Simulation summary

compound & system & theory & remark & E_seg at the most stable site, relative to a bulk CuAl₂ interstitial site (negative = bound) [eV] \\
\hline
interstitial C at the coincidence heterointerface joining Al-terminated θ-phase CuAl₂(001) to N-terminated WC-structured TaN(0001) & one solute atom per 1.08 nm², matched at 3:15 surface cells, rotated by 15°, TaN strained by 0.1% and -3.7% & PBEsol & not checked against measurements; an idealized interface, with no sites tried inside the TaN & -0.48 \\